{"compound": "Rb₃I₂Br(001) surface", "space_group": "No. 71", "method": "r2SCAN+rVV10", "surface energy per unit area [J/m2]": 0.24}
{"compound": "Sc₃Zn₃N(100) surface", "space_group": "No. 227", "method": "r2SCAN+rVV10", "surface energy per unit area [J/m2]": 2.01}